Simulation summary

tetragonal LuAgS2 [I41/amd, no. 141] was studied in r2SCAN, where its basal-plane hole effective mass equals 0.40 m0 and its effective mass of holes in the c direction equals 2.9 m0.
tetragonal CaMg3Rh4 [P4/mmm, no. 123] was studied in r2SCAN, where its average Bader charge of Ca equals 1.22 e, its average Bader charge of Mg equals 1.57 e and its average Bader charge of Rh equals -1.48 e.
Within r2SCAN, orthorhombic silver antimony sulfide [Pnma, no. 62] is found to have an E_f of -0.25 eV per atom. Measurements on AgSbS2 (phase not stated) find a formation enthalpy of -103 kJ/mol (298 K, EMF).
rhombohedral Ba2IrCuGa6 [R-3m, no. 166] was studied in r2SCAN, where its number of 4s electrons per gallium atom in filled states equals 1.2, its centre of gravity of the occupied Ga 4s states with respect to the Fermi energy equals -6.47 eV, its number of 4p electrons per gallium atom in filled states equals 2.3 and its centre of gravity of the occupied Ga 4p states with respect to the Fermi energy equals -3.22 eV.